Computed values

r2SCAN with spin-orbit coupling gives HgF2·H2O (space group #14) a r²SCAN spin-splitting energy ΔE at the VBM of 0.000 meV, a VBM k-linear spin-splitting strength (r2SCAN+SOC) of 0.00 eV Å, a proportion of Rashba-type spin texture at the VB edge calculated with r²SCAN of 0.00 %, a r2SCAN spin splitting at the conduction band minimum of 0.000 meV and a r2SCAN k-linear spin-splitting coefficient at the CBM of 0.00 eV Å.
r2SCAN with spin-orbit coupling gives W3Te2Se4 (space group P3m1) a r²SCAN spin-splitting energy ΔE at the VBM of 0.000 meV, a VBM k-linear spin-splitting strength (r2SCAN+SOC) of 0.01 eV Å, a proportion of Rashba-type spin texture at the VB edge calculated with r²SCAN of 0.00 %, a r2SCAN spin splitting at the conduction band minimum of 22 meV and a valence-band-edge valley splitting calculated with r²SCAN of 0.000 meV.
r2SCAN with spin-orbit coupling predicts that francium oxide (space group #166) has a r²SCAN spin-splitting energy ΔE at the VBM of 0.000 meV, a VBM k-linear spin-splitting strength (r2SCAN+SOC) of 0.00 eV Å, a proportion of Rashba-type spin texture at the VB edge calculated with r²SCAN of 0.00 %, a r2SCAN spin splitting at the conduction band minimum of 0.000 meV and a r2SCAN k-linear spin-splitting coefficient at the CBM of 0.00 eV Å.